Computed values

1. amorphous InGaZnO4 of low density (5.24 g/cm³), O atom (neighbours Zn at 1.97 Å (which has 4 O), In at 2.07 Å (6 O), In at 2.14 Å (5 O)), defect-free, quenched sample 3, 1 eV broadening, energy scale calibrated to ZnO's measured peak: r²SCAN with half a core hole (remark: such values missed their lab check; a learned potential made the glass) O K-edge absorption onset at a cross section of 0.25 Mb 530.94 eV, absorption-weighted mean photon energy ⟨E⟩ at the O K edge from 528 to 548 eV 538.64 eV, oxygen K-edge absorption peak energy (1st of 3 peaks) 532.6 eV, O K-edge XAS peak position (peak 2 of 3) 537.7 eV, O K-edge absorption peak energy (3rd of 3 peaks) 544.5 eV